Simulation summary

With DFT-PBEsol, we obtain for hexagonal titanium vanadium indium carbide (TiVInC) in P6₃mc a bulk modulus B0 of 139 GPa.
Calculations on triclinic zinc iron oxide (ZnFe₇O₁₂) in P-1 with r2SCAN+U yield a bulk modulus B0 of 203 GPa.